First-principles data

Compound  System  Method  Remark  ΔE_seg from a substitutional site in bulk CoSi (negative = attractive) [eV]
P on the Co site at the coincidence interface between B20 CoSi(001) and Ti-terminated TiN(111)  substituting on the most open Co site, one solute atom per 1.15 nm², matched at 6:15 surface cells, rotated by 0°, TiN strained by 1.5% and -2.4%  r2SCAN  not checked against measurements; an idealized interface, with no sites tried inside the TiN; the host has moments that may be an artifact; the interface was relaxed in a higher electronic state  -3.33